Computed values

tetragonal Ta3Si [I-4] / PET-MAD-S 1.6 (machine-learned potential) / elastic constant C44 76.25 GPa / Poisson's ratio (Hill average) 0.304 / longitudinal speed of sound in a polycrystal 4.460 km/s / transverse speed of sound in a polycrystal 2.368 km/s / elastic Debye temperature 307.7 K
LuAgCuAl [F-43m] / PBEsol / elastic constant C44 32.13 GPa / Poisson's ratio (Hill average) 0.385 / longitudinal speed of sound in a polycrystal 3.932 km/s / transverse speed of sound in a polycrystal 1.703 km/s / elastic Debye temperature 222.6 K
TaNbTi4Mo2 [P-4m2] / PET-OMat-S (machine-learned potential) / elastic constant C44 29.26 GPa / Poisson's ratio (Hill average) 0.407 / longitudinal speed of sound in a polycrystal 4.806 km/s / transverse speed of sound in a polycrystal 1.903 km/s / elastic Debye temperature 250.2 K
rhombohedral Sc3Co4Hg [R-3m] / SevenNet-0 (machine-learned potential) / elastic constant C44 24.62 GPa / Poisson's ratio (Hill average) 0.399 / longitudinal speed of sound in a polycrystal 4.540 km/s / transverse speed of sound in a polycrystal 1.865 km/s / elastic Debye temperature 252.8 K
tetragonal Fe5Co4Pt [P4/mmm] / MACE-MPA-0 (machine-learned potential) / elastic constant C44 127.8 GPa / Poisson's ratio (Hill average) 0.325 / longitudinal speed of sound in a polycrystal 5.696 km/s / transverse speed of sound in a polycrystal 2.899 km/s / elastic Debye temperature 420.6 K
trigonal MoCr3Al2C2 [P3m1] / PET-OMat-S (machine-learned potential) / elastic constant C44 114.4 GPa / Poisson's ratio (Hill average) 0.235 / longitudinal speed of sound in a polycrystal 7.390 km/s / transverse speed of sound in a polycrystal 4.351 km/s / elastic Debye temperature 631.7 K
trigonal Fe7Ni2 [P-31m] / MACE-MPA-0 (machine-learned potential) / elastic constant C44 31.26 GPa / Poisson's ratio (Hill average) 0.394 / longitudinal speed of sound in a polycrystal 4.621 km/s / transverse speed of sound in a polycrystal 1.935 km/s / elastic Debye temperature 287.0 K
tetragonal ZrVCu2Pb4 [P4mm] / r²SCAN / elastic constant C44 -87.76 GPa / largest spin moment on one atom 2.947 μB
tetragonal BaAuP [I-4m2] / HISS / elastic constant C44 26.78 GPa / Poisson's ratio (Hill average) 0.282 / longitudinal speed of sound in a polycrystal 3.683 km/s / transverse speed of sound in a polycrystal 2.029 km/s / elastic Debye temperature 228.6 K
tetragonal Y2In2Ge2N [I4/mmm] / PET-OMAD-S (machine-learned potential) / elastic constant C44 27.84 GPa / Poisson's ratio (Hill average) 0.284 / longitudinal speed of sound in a polycrystal 4.459 km/s / transverse speed of sound in a polycrystal 2.450 km/s / elastic Debye temperature 295.7 K
AgMnF3 [Pm-3m] / PBEsol / elastic constant C44 11.59 GPa / largest spin moment on one atom 4.295 μB / Poisson's ratio (Hill average) 0.405 / longitudinal speed of sound in a polycrystal 4.467 km/s / transverse speed of sound in a polycrystal 1.788 km/s / elastic Debye temperature 252.4 K
B2 PdCu [Pm-3m] / PBEsol / elastic constant C44 106.7 GPa / Poisson's ratio (Hill average) 0.370